Calculated properties

LAK on r2SCAN geometries predicts that a Ga atom (bonded to 5 O; 3.71 Å from the defect) at an O vacancy holding one H (charge -1; as H on metal; the missing O was bonded to 3 In and 1 Zn; nearest metals Zn at 1.6 Å, In at 2.0 Å, In at 2.3 Å, In at 2.5 Å and Ga at 3.6 Å) in InGaZnO<sub>4</sub> (amorphous) (remark: such values missed their lab check; a learned potential made the glass; metals trap two of the electrons, and in HSE06 such forms are almost never as stable as charge +1) has a quadrupole interaction constant C_Q of the ⁷¹Ga nucleus of -12.1 MHz.